Task: estimate the r2SCAN+rVV10 result for CsBiHg₂S₄ [I222].
Answer: density-of-states mass of conduction electrons 0.95 m0, N_C (300 K) 2.3e+19 per cm³, energy distance from the lowest conduction band to the next 0.63 eV, valence-band hole effective mass 3.4 m0, hole density-of-states effective mass 8.3 m0 and effective density of states for holes at T = 300 K 6e+20 per cm³

Task: estimate the r2SCAN result for CaAg(SeO₃)₂ [C2/c].
Answer: density-of-states mass of conduction electrons 11 m0, N_C (300 K) 8.9e+20 per cm³, energy offset of the next same-spin conduction band 0.00 eV, valence-band hole effective mass 8.3 m0, hole density-of-states effective mass 8.9 m0 and effective density of states for holes at T = 300 K 6.6e+20 per cm³

Task: estimate the r2SCAN+rVV10 result for Cu₂BeSiTe₄ [I-42m].
Answer: density-of-states mass of conduction electrons 0.44 m0, N_C (300 K) 7.3e+18 per cm³, energy distance from the lowest conduction band to the next 1.36 eV, valence-band hole effective mass 0.35 m0, hole density-of-states effective mass 0.86 m0 and effective density of states for holes at T = 300 K 2e+19 per cm³

Q: What does r2SCAN+U give for stillwellite-(Ce) (CeSiBO₅)?
A: The density-of-states mass of conduction electrons is 13 m0, the N_C (300 K) is 1.2e+21 per cm³, the energy offset of the next same-spin conduction band is 0.00 eV, the separation between E_c↑ and E_c↓ is 0.88 eV, the hole density-of-states effective mass is 39 m0 and the effective density of states for holes at T = 300 K is 6.1e+21 per cm³.

Task: estimate the r2SCAN+U result for Ba2MnPuO6 [Fm-3m].
Answer: density-of-states mass of conduction electrons 4.2 m0, N_C (300 K) 2.2e+20 per cm³, energy offset of the next same-spin conduction band 0.15 eV, separation between E_c↑ and E_c↓ 0.95 eV, valence-band hole effective mass 0.57 m0 and hole density-of-states effective mass 2.2 m0

Task: estimate the r2SCAN result for RbAmO₃ [Pm-3m].
Answer: density-of-states mass of conduction electrons 8.8 m0, N_C (300 K) 6.6e+20 per cm³, energy offset of the next same-spin conduction band 0.00 eV, valence-band hole effective mass 1.9 m0, hole density-of-states effective mass 4.8 m0 and effective density of states for holes at T = 300 K 2.6e+20 per cm³

Q: What does r2SCAN+rVV10 give for C₅H₃BrO₂ [P2₁/c]?
A: The density-of-states mass of conduction electrons is 5.6 m0, the N_C (300 K) is 3.3e+20 per cm³, the energy distance from the lowest conduction band to the next is 0.00 eV, the valence-band hole effective mass is 6.0 m0, the hole density-of-states effective mass is 5.6 m0 and the effective density of states for holes at T = 300 K is 3.3e+20 per cm³.

Q: What does r2SCAN give for Y₃AsO₇ [Cmcm]?
A: The density-of-states mass of conduction electrons is 0.73 m0, the N_C (300 K) is 1.6e+19 per cm³, the energy distance from the lowest conduction band to the next is 1.48 eV, the valence-band hole effective mass is 1.6 m0, the hole density-of-states effective mass is 1.8 m0 and the effective density of states for holes at T = 300 K is 5.9e+19 per cm³.